First-principles data

r2SCAN meta-GGA run on monoclinic TiNb5Ni9 (Cm, #8) finished: mean separation ⟨d⟩ between titanium and its 12 closest neighbors = 2.666 Å, mean separation ⟨d⟩ between niobium and its 12 closest neighbors = 2.684 Å
r2SCAN meta-GGA run on Rh12Ti3Al (Fmm2) finished: mean separation ⟨d⟩ between titanium and its 12 closest neighbors = 2.708 Å
r2SCAN meta-GGA run on HfTiNb4Ga6 (C2/m) finished: mean separation ⟨d⟩ between titanium and its 12 closest neighbors = 2.851 Å, mean separation ⟨d⟩ between hafnium and its 12 closest neighbors = 2.871 Å